Crystal; Case; Method; Remark; Result
reduced-density amorphous InGaZnO4 (ρ = 5.53 g cm⁻³); "hydroxyl's O at interstitial H (charge -1; with two electrons trapped on metals)"; r²SCAN ΔSCF; "a learned potential made the glass; without the cell's charged background, about 0.2 eV higher per unit of positive charge; some sites may ionize in a larger cell; some sites aren't minima in HSE06; most sites include a lasting rearrangement of the glass; most sites are probably less stable than at charge +1"; "O 1s BE shift vs. the defect-free film's O mean (average of 32 sites) 1.03 eV; XPS binding-energy shift of O 1s from the oxygen average in the defect-free film (lowest value among 32 sites) -0.04 eV; highest O 1s core-level shift among 32 sites, relative to the mean O 1s binding energy of the defect-free film 2.42 eV; average O 1s BE shift for the 5 sites with 1 Ga and 1 Zn nearest neighbors (vs. the O mean in the defect-free film) 1.35 eV; average O 1s chemical shift for oxygen bonded to 2 In (3 sites, relative to the mean oxygen binding energy in the defect-free film) 0.47 eV; average O 1s chemical shift for oxygen bonded to 3 In (3 sites, relative to the mean oxygen binding energy in the defect-free film) 0.62 eV"
trimethylsilylated α-cristobalite SiO2(101) (2.4 OSiMe3/nm², 2.4 OH/nm²); "O atom (in C5H8O2; bonded to H and C; donating an H bond to O) of reacted acetylacetone (enol) (turned into C6H11O2 (with CH3 from the slab, on Si)), coverage 0.61 per nm²"; r²SCAN ΔSCF on r²SCAN+rVV10 geometries; "not checked against measurements; one of several forms of this termination; other products may be lower"; "core-level O 1s binding-energy shift (relative to O bonded to H and C in gaseous Hacac) -1.44 eV; initial-state part of the O 1s shift (relative to O bonded to H and C in gaseous Hacac) -0.67 eV; final-state (screening) part of the O 1s shift (relative to O bonded to H and C in gaseous Hacac) -0.77 eV"